Crystal; Space group; Method; Remark; Enthalpy of mixing ΔH_mix from the Pm end members Mo3VS2Se6 and Mo3VTe2Se6 [meV per atom]
Mo3VTeSSe6; Pm; MACE-MPA-0 (machine-learned potential); doubtful: it includes the strain energy of another functional's geometry; -4.140